According to r2SCAN, a neutral Al vacancy (9-fold site) in CaAu3Al7 in R-3c (44-atom cell) has an electronic density of states near the Fermi level (within about 0.4 eV) of 0.368 states/eV per atom. According to r2SCAN, In substituting for Si (site 1 of 6) in SnSi6C4Ge3 in No. 1 (1 out of 18) has an electronic density of states near the Fermi level (within about 0.4 eV) of 0.096 states/eV per atom. At the r2SCAN level, Ti2Ag3 in I4/mmm shows an electronic density of states near the Fermi level (within about 0.4 eV) of 0.656 states/eV per atom, a spin polarisation near the Fermi level of 9.79 % and a maximum spin magnetic moment on a single atom of 0.902 μ_B. At the r2SCAN+SOC level, a neutral vacancy on the Nb sublattice in InNb4Te4Se4 in No. 216 (cell size N_atoms = 52) (remark: doubtful: the cells may differ in a second way, such as a distortion that only some of them made, so their differences needn't come from the stated change) shows an electronic density of states near the Fermi level (within about 0.4 eV) of 0.488 states/eV per atom.